formula & symmetry & case & theory & remark & defect formation energy [eV] \\
\hline
HfTi$_{7}$C$_{2}$N$_{2}$ & #25 & neutral Ti vacancy (site 2 of 5), 36-atom cell, from the pure elements & HSE06 & doubtful: it includes the strain energy of another functional's geometry & 4.23 \\
Au7Bi & Fm-3m & neutral Au-on-Bi antisite, 32-atom cell, Au-rich & r²SCAN+rVV10 & - & -0.13 \\
SrCoSeO$_{6}$ & #149 & neutral O vacancy, 27-atom cell, from the pure elements & r²SCAN & doubtful: the reference from which the result counts may be unsound & 1.17 \\
SrAu2ZnGa & I-4m2 & neutral Ga-on-Au antisite, 25-atom cell, from the pure elements & SevenNet-0 (machine-learned potential) & - & 0.43 \\
WPt6Ni & P4/mmm & neutral B interstitial, 32-atom cell, from the pure elements & GGA-PBEsol & - & -0.18 \\
Pd6NiCu & P4/mmm & neutral Ni-on-Cu antisite, 32-atom cell, from the pure elements & GGA-PBEsol & - & 0.39 \\
Na$_{5}$GaGe$_{2}$ & #11 & neutral Ga-on-Na antisite (12-fold site), 32-atom cell, from the pure elements & GGA-PBEsol & - & 0.72 \\
Ba$_{2}$Ag$_{4}$SnGe$_{3}$ & #115 & neutral Ge interstitial, 30-atom cell, from the pure elements & SevenNet-l3i5 (machine-learned potential) & - & 0.95 \\